We ran LAK with a full core hole on r²SCAN geometries on the mean spectrum of 64 random O atoms in a-InGaZnO4 model prepared by cooling at 270 K/ps (free of defects, 1 eV spectral broadening, measured ZnO peak used as the energy calibration standard) (remark: not checked against measurements; a learned potential made the glass) and found that its peak cross-section of the O K-edge absorption (the only peak) is 0.92 Mb.